Computed values

La2Rh4FeBi3 in #115 | r2SCAN+SOC (remark: not the ground state) | D(E) averaged from about 0.2 eV below to about 0.2 eV above E_F 0.623 states/eV per atom | highest spin moment of any atom 3.187 Bohr magnetons | highest atom-resolved orbital moment m_L in absolute value 0.080 Bohr magnetons
In6Al2O in Fm-3m | DFT-PBEsol | V/N 22.2 Å3/atom
ZrRu6Si5 in #65 | DFT-PBEsol | minimum optical phonon frequency ω_min at the Γ point (imaginary modes negative) 84.43 1/cm
Ru2NiSn in #123 | DFT (LDA) | K_0 250 GPa
MnCo4Al2Cd in #47 | PET-OMat-S (machine-learned potential) | K_0 157 GPa
LuHgPb in #194 | DFT-PBEsol (remark: doubtful) | D(E) averaged from about 0.2 eV below to about 0.2 eV above E_F 0.343 states/eV per atom
BaPbAl4Se4Te4 in #21 | AM05 | optical absorption threshold at 10 per micron 2.437 eV | reflectivity at 589 nm 31.16 % | index of refraction at 589 nm 3.527 | imaginary part of the refractive index at 589 nm 0.045 | index of refraction at 193 nm 1.560 | imaginary part of the refractive index at 193 nm 2.055
C8O4Te2 in #58, +3% equibiaxial strain in (001), other strain components zero | rVV10 (remark: without LO-TO splitting) | maximum zone-center phonon frequency (no LO-TO splitting) 1735 1/cm
RhNiCu2Al4 in #44 | DFT-PBEsol | V/N 12.7 Å3/atom
Sc4Ag2HgAl in #166 | MS-PBEl | D(E) averaged from about 0.2 eV below to about 0.2 eV above E_F 0.685 states/eV per atom
ordered Cd0.75Zn0.25Te in #160 | DFT-PBEsol | effective mass of electrons 0.06 m0
Pd8Al in #139 | MACE-MPA-0 (machine-learned potential) | K_0 152 GPa